{"compound": "Ge in place of one Al atom 2.3 Å below the Al-terminated θ-CuAl2(001) surface", "method": "BEEF-vdW on rescaled rev-vdW-DF2 geometries", "remark": "the same calculation in rev-vdW-DF2 missed its lab check on pure metals; reference state: not fully relaxed; reference state: run without spin, though it may be magnetic", "energy of segregation from the corresponding site 4.7 Å deep to this site (negative if favorable) [eV]": 0.03}